Calculated properties

| Crystal | Case | Theory | Remark | Result |
|---|---|---|---|---|
| orthorhombic Hf0.5Zr0.5O2 between TiN(111) electrodes | Ti atom (bonded to 3 N at 2.07 to 2.11 Å and 1 O at 2.15 Å; 4.1 Å from the defect's centre; in the electrode's outer plane that the polarization points away from) at F on O's site (1.4 Å outside the electrode's outer plane that the polarization points away from) in a stack | LAK ΔSCF on r2SCAN geometries | atoms' shifts narrowly missed their lab check; one small model of the interface; atoms move off their sites; the stack's own moments are left out | Ti 2p core-level shift relative to the same atom in the defect-free structure -0.16 eV |
| m-HfO₂(010) with TiN(001) top and bottom electrodes | Ti atom (bonded to 5 N at 2.02 to 2.17 Å and 1 O at 2.18 Å; bonded to the added O; 4.2 Å into the electrode from the electrode's outer plane) at O on N's site (4.2 Å into the electrode from the electrode's outer plane) in a stack | PBEsol ΔSCF on r2SCAN geometries | atoms' shifts narrowly missed their lab check; one small model of the interface; the stack has a lower, rebuilt form | Ti 2p core-level shift relative to the same atom in the defect-free structure -0.01 eV; initial-state component of the Ti 2p CLS vs. the same atom in the defect-free cell 0.03 eV; screening part of the defect-induced Ti 2p core-level shift (same atom, with vs. without the defect) -0.04 eV |
| m-ZrO₂(010) with TiN(001) top and bottom electrodes | Ti atom (bonded to 5 N at 2.02 to 2.19 Å and 1 Cl at 2.54 Å; bonded to the added Cl; in the electrode's outer plane) at Cl on O's site (2.3 Å into the monoclinic ZrO2(010) from the electrode's outer plane) in a stack | r2SCAN ΔSCF | atoms' shifts narrowly missed their lab check; one small model of the interface; the stack has a lower, rebuilt form; includes a wider rearrangement of the stack; the stack's own moments are left out | Ti 2p core-level shift relative to the same atom in the defect-free structure -0.20 eV |